Calculated properties

formula	space group	case	method	remark	result
free-standing (111) slab of monoclinic (P21/c) HfO2 with 5 cation layers	-	with 5 H2O taken up on each face per 49 Å² cell	PBEsol on r2SCAN+rVV10 geometries	not checked against measurements; some molecules are loosely bound and turn easily; sensitive to the arrangement of H	abs(E_vac(top face) − E_vac(bottom face)) 0.01 eV
metal-ferroelectric-metal stack of (111)-oriented Pca2_1 HfO2 and Si-terminated NiSi2(111) at zero bias	-	6 cation planes thick, fluorite-type NiSi2 strained to fit the film, abrupt single-domain model, polarization counted from cubic fluorite, planes counted from the interface that the polarization points away from	r2SCAN+rVV10	not checked against measurements; the electrode is strained by up to 6.5%	out-of-plane polar off-centering of cations relative to anions in cation plane 1 0.15 angstrom; out-of-plane polar off-centering of cations relative to anions in cation plane 2 0.19 angstrom; out-of-plane polar off-centering of cations relative to anions in cation plane 3 0.19 angstrom; out-of-plane polar off-centering of cations relative to anions in cation plane 4 0.19 angstrom; out-of-plane polar off-centering of cations relative to anions in cation plane 5 0.19 angstrom; out-of-plane polar off-centering of cations relative to anions in cation plane 6 0.23 angstrom
substitutional Mn on the Ni site at the Σ3 (111)[1-10] symmetric tilt grain boundary of CsCl-type NiAl	-	one solute atom per 0.57 nm²	RPBE	not checked against measurements	solute segregation energy to the energetically preferred site from a substitutional site in bulk NiAl (negative if bound) -0.30 eV
oxygen vacancy near the a-HfO2/a-InGaZn4O7 interface	-	5.5 Å into the amorphous HfO2 from interface 2, total charge +2, reaction: H in the O vacancy + H on a nearby anion → the vacancy + H2	HSE06	one path at one site in one model; the H2 is bound to the site; the reactants have a lower arrangement; not checked against measurements	reaction energy ΔEr (EFS − EIS) 1.42 eV
HfNi2Si2	I4/mmm	r2SCAN structure	r2SCAN + spin-orbit coupling	-	specific Sharvin conductance, (001) plane 0.903 ×10¹⁵ S/m²; specific Sharvin conductance, (100) plane 0.691 ×10¹⁵ S/m²; specific Sharvin conductance, (110) plane 0.660 ×10¹⁵ S/m²; specific Sharvin conductance, (101) plane 0.736 ×10¹⁵ S/m²; specific Sharvin conductance, (111) plane 0.672 ×10¹⁵ S/m²
zinc-blende SiGe	F-43m	point defect V_Si, an ordered alloy, charge -3, spin 1/2, about C2v symmetry, nucleus: Ge with 3 Si at 2.43 to 2.47 Å, with the most spin, mean of 2 alike	HSE06	the isotropic part lacks core polarization	a_iso(⁷³Ge) -207 MHz; b(⁷³Ge) (hyperfine tensor with A∥ = a + 2b) -8.08 MHz
clean (110) surface of molybdenum	-	MoO2Cl2 adsorbed on a full inhibitor layer of benzaldehyde (bound by benzaldehyde → C7H5O* + ½ H2; 2.0 per nm²), less one molecule per cell,, 1.54 nm² cell	transition-state theory on r2SCAN+rVV10	not checked against measurements; with estimated vibrations	Arrhenius parameter Ea of molecular desorption at 400 °C 4.85 eV; log10(ν_des / s⁻¹) for desorption of the intact molecule at 400 °C 18.2; log10 of the first-order rate constant for molecular desorption in s⁻¹ at 250 °C -28.6; log10 of the first-order rate constant for molecular desorption in s⁻¹ at 400 °C -18.2; log10 of the first-order rate constant for molecular desorption in s⁻¹ at 550 °C -11.6
amorphous indium zinc oxide (In:Zn = 1:1 in atomic ratio) with interstitial hydrogen	-	162-atom sample no. 7, Fermi level at the conduction band minimum, against ½H2	r2SCAN	a learned potential made the glass; not checked against measurements	ΔEf of the most stable configuration among the sites, q = +1 -1.54 eV; formation energy E_f at the most favorable site for charge -1, with the -1 state restricted to the hydride 0.99 eV
In-Ga-Zn oxide (amorphous, 2:1:2 metal atomic ratio)	-	Zn atom (bonded to 5 O; to 4 O without the defect; 3.10 Å from the defect) at an O vacancy holding two H (charge +2; as one H on metal and a hydroxyl; the missing O was bonded to 1 In, 1 Ga and 2 Zn; nearest metals Zn at 1.8 Å, Zn at 2.0 Å, Ga at 2.2 Å, In at 2.9 Å and Zn at 3.3 Å)	LAK on r2SCAN geometries	such values missed their lab check; a learned potential made the glass	QCC C_Q for Zn-67 26.0 MHz
atomic H adsorbed on bare wurtzite ZnO(10-10)	-	coverage 0.75 per nm²	rev-vdW-DF2//r2SCAN+rVV10	not checked against measurements; a self-trapped state could be lower; the gap nearly closes, so it's sensitive to the cell and method	electronic adsorption energy ΔE_ads, exothermic negative -2.74 eV; adsorption energy using one-half the total energy of free H2 as the zero -0.31 eV
In-Ga-Zn oxide (amorphous, 1:4:1 metal atomic ratio)	-	O atom (neighbours Ga at 1.81 Å (which has 4 O), Ga at 1.84 Å (4 O), Ga at 2.01 Å (5 O); 2.26 Å from the defect) at an O vacancy holding one H (charge +1; as H on metal; the missing O was bonded to 3 Ga; nearest metals Ga at 1.8 Å, Ga at 2.0 Å, Ga at 2.1 Å, Ga at 2.8 Å and Ga at 3.4 Å)	r2SCAN	not checked against measurements; a learned potential made the glass; without the cell's charged background, about 0.2 eV higher per unit of positive charge; with the core hole its sign may differ	ΔEB(O 1s, initial state) with respect to the pristine-film O average 0.43 eV; initial-state chemical shift of the O 1s XPS binding energy from the same atom's defect-free value 0.85 eV
gas-phase reaction SiI3N(C(CH3)(NCH(CH3)2))(CH(CH3)2) → SiI2N(C(CH3)(NCH(CH3)2))(CH(CH3)2) + I	-	-	ωB97M(2)//PBE0-D3(BJ)	-	molar enthalpy of reaction at 298 K 257.1 kJ mol⁻¹